Calculations on gaseous NbF4(NHtBu) (name: (tert-butylamido)tetrafluoroniobium) with ωB97X-D3(BJ) yield a shortest center-to-ligand Nb-F distance of 1.864 Å, a longest Nb–F distance from the central atom to a ligand of 1.880 Å, an interatomic distance d(Nb-N) of 1.920 Å, a smallest F–Nb–F valence angle of 90 deg, a maximum F-Nb-F angle of 179 deg and a smallest ∠(F–Nb–N) of 89 deg. With ωB97X-D3(BJ), we obtain for gaseous NbF5(OMe2)⁻ (doublet, anion of: (dimethyl ether)pentafluoroniobium) a shortest center-to-ligand Nb-F distance of 1.910 Å, a longest Nb–F distance from the central atom to a ligand of 2.002 Å, an interatomic distance d(Nb-O) of 2.343 Å, a smallest F–Nb–F valence angle of 89 deg, a maximum F-Nb-F angle of 175 deg and a smallest ∠(F–Nb–O) of 77 deg.